DFT results

We ran r²SCAN on an O atom (bonded to 2 In, 1 Ga and 1 Zn; 3.75 Å from the defect) at an O vacancy (charge +2; the missing O was bonded to 1 Ga and 3 Zn; nearest metals Zn at 2.1 Å, Zn at 2.6 Å, Zn at 2.7 Å, Ga at 2.9 Å and In at 3.5 Å) in amorphous InGaZnO4 (a-InGaZnO4) (remark: such values missed their lab check; a learned potential made the glass) and found that its quadrupole coupling C_Q of ¹⁷O is 3.03 MHz and its field-gradient asymmetry η is 0.19.
When an O atom (bonded to 1 In, 1 Ga and 2 Zn; 2.82 Å from the defect) at interstitial H (charge -1; as H on metal; nearest metals Zn at 1.7 Å, In at 2.0 Å, In at 2.6 Å, Zn at 3.0 Å and Ga at 3.1 Å) in amorphous phase of In-Ga-Zn-O with 5:1:6 cation stoichiometry is calculated with HSE06 on r2SCAN geometries (remark: such values missed their lab check; a learned potential made the glass; usually not the lowest form at this charge), the quadrupole coupling C_Q of ¹⁷O is -3.04 MHz.
We ran LAK on r2SCAN geometries on an O atom (bonded to 1 In, 1 Ga and 1 Zn at 1.91 to 2.07 Å) in amorphous phase of In-Ga-Zn-O with 2:1:2 cation stoichiometry (melt-quench model no. 1, without defects) (remark: such values missed their lab check; a learned potential made the glass) and found that its quadrupole coupling C_Q of ¹⁷O is 5.16 MHz.
We ran HSE06 on r2SCAN geometries on an O atom (bonded to 3 In and 1 Zn at 1.92 to 2.28 Å) in amorphous phase of In-Ga-Zn-O with 2:1:1 cation stoichiometry (melt-quench model no. 1, without defects) (remark: such values missed their lab check; a learned potential made the glass) and found that its quadrupole coupling C_Q of ¹⁷O is 1.83 MHz.
We ran LAK on r2SCAN geometries on an O atom (bonded to 2 In and 1 Ga at 2.02 to 2.07 Å) in In-Ga-O in the amorphous phase (In:Ga at. ratio 1:2) (melt-quench model no. 1, without defects) (remark: such values missed their lab check; a learned potential made the glass) and found that its quadrupole coupling C_Q of ¹⁷O is 4.87 MHz.
When an O atom (bonded to 3 In and 1 Zn; 3.82 Å from the defect) at interstitial H (charge -1; as a hydroxyl; nearest metals Zn at 2.4 Å, Zn at 2.5 Å, In at 2.7 Å, In at 2.7 Å and In at 3.5 Å) in amorphous In-Zn oxide (In:Zn = 5:1) is calculated with LAK on r2SCAN geometries (remark: such values missed their lab check; a learned potential made the glass; it may ionize in a larger cell; metals trap two of the electrons, and in HSE06 such forms are almost never as stable as charge +1; includes a lasting rearrangement of the glass), the quadrupole coupling C_Q of ¹⁷O is 2.76 MHz.
We ran LAK on r2SCAN geometries on an O atom (bonded to 1 In, 1 Ga and 2 Zn; 3.68 Å from the defect) at an O vacancy holding two H (charge +2; as one H on metal and a hydroxyl; the missing O was bonded to 2 Ga and 1 Zn; nearest metals Ga at 1.7 Å, Zn at 1.9 Å, Ga at 2.5 Å, Ga at 3.1 Å and In at 3.5 Å) in amorphous phase of In-Ga-Zn-O with 1:3:2 cation stoichiometry (remark: such values missed their lab check; a learned potential made the glass) and found that its quadrupole coupling C_Q of ¹⁷O is -1.92 MHz.
We ran r²SCAN on an O atom (bonded to 3 Ga; 2.98 Å from the defect) at an O vacancy (charge +2; the missing O was bonded to 1 In and 2 Ga; nearest metals Ga at 2.3 Å, Ga at 2.3 Å, Ga at 2.6 Å, Ga at 2.8 Å and In at 3.1 Å) in In-Ga-O in the amorphous phase (In:Ga at. ratio 1:1) (remark: such values missed their lab check; a learned potential made the glass) and found that its quadrupole coupling C_Q of ¹⁷O is 6.25 MHz and its field-gradient asymmetry η is 0.51.
When an O atom (bonded to 1 In, 1 Ga and 2 Zn; 2.90 Å from the defect) at an O vacancy holding one H (charge -1; as H on metal; the missing O was bonded to 1 Ga and 2 Zn; nearest metals Ga at 1.8 Å, Zn at 2.0 Å, Zn at 2.6 Å, Zn at 3.2 Å and Zn at 3.7 Å) in amorphous phase of In-Ga-Zn-O with 1:1:2 cation stoichiometry is calculated with r²SCAN (remark: such values missed their lab check; a learned potential made the glass; it may ionize in a larger cell; metals trap two of the electrons, and in HSE06 such forms are almost never as stable as charge +1; includes a lasting rearrangement of the glass), the quadrupole coupling C_Q of ¹⁷O is 2.33 MHz and the field-gradient asymmetry η is 0.56.
When an O atom (bonded to 4 Zn; 3.07 Å from the defect) at an O vacancy holding one H (charge +1; as H on metal; the missing O was bonded to 1 In and 3 Zn; nearest metals In at 2.0 Å, Zn at 2.1 Å, Zn at 2.2 Å, Zn at 2.7 Å and Zn at 3.2 Å) in amorphous phase of In-Ga-Zn-O with 3:1:1 cation stoichiometry is calculated with r²SCAN (remark: such values missed their lab check; a learned potential made the glass; the sign means little, as η is near 1), the quadrupole coupling C_Q of ¹⁷O is -0.85 MHz and the field-gradient asymmetry η is 0.97.
We ran HSE06 on r2SCAN geometries on an O atom (bonded to 3 In and 1 Zn; 3.86 Å from the defect) at interstitial H (charge -1; as a hydroxyl; nearest metals Zn at 2.4 Å, Zn at 2.6 Å, Zn at 2.7 Å, Zn at 2.7 Å and Zn at 2.9 Å) in amorphous In-Zn oxide (In:Zn = 1:1) (remark: such values missed their lab check; a learned potential made the glass; it may ionize in a larger cell; metals trap two of the electrons, and in HSE06 such forms are almost never as stable as charge +1; includes a lasting rearrangement of the glass) and found that its quadrupole coupling C_Q of ¹⁷O is -2.35 MHz.
We ran r²SCAN on an O atom (bonded to 2 In and 2 Ga at 1.91 to 2.26 Å) in amorphous In-Ga-Zn oxide (In:Ga:Zn = 2:2:1) (defect-free, quenched sample 3) (remark: such values missed their lab check; a learned potential made the glass) and found that its quadrupole coupling C_Q of ¹⁷O is -2.41 MHz and its field-gradient asymmetry η is 0.26.